orthorhombic Y2Zn3Ge (Fmmm, #69), neutral vacancy on the Ge sublattice, 36 atoms per supercell; r2SCAN+rVV10; N(E) within ~0.4 eV of EF 0.533 states/eV per atom
TaW2MoS8 (Cm); DFT (LDA); N(E) within ~0.4 eV of EF 0.256 states/eV per atom
tetragonal Pt3Ag5 (P4/mmm, #123), neutral vacancy on the Pt sublattice (next to 4 Ag and 8 Pt), 32 atoms per supercell; r2SCAN+D3(BJ)-ATM; N(E) within ~0.4 eV of EF 0.641 states/eV per atom
trigonal Y2RhGa6 (P-3, #147), neutral Rh antisite on the Ga site, 27 atoms per supercell; DFT (r2SCAN); N(E) within ~0.4 eV of EF 0.480 states/eV per atom
TaW3Se6Te2 (P-6m2); rev-vdW-DF2; N(E) within ~0.4 eV of EF 0.220 states/eV per atom
triclinic V2Pd8As (P-1, #2); DFT (r2SCAN); N(E) within ~0.4 eV of EF 0.693 states/eV per atom
orthorhombic RuB (ruthenium monoboride) (Immm, #71), substitutional Fe impurity at the Ru site, 6.25% Fe substitution; r2SCAN+SOC; N(E) within ~0.4 eV of EF 0.329 states/eV per atom
tetragonal HfTa3C4 (I4/mmm, #139), substitutional vanadium impurity at the Ta site (site 1 of 2), on 1 of 12 sublattice sites; DFT (PBEsol); N(E) within ~0.4 eV of EF 0.307 states/eV per atom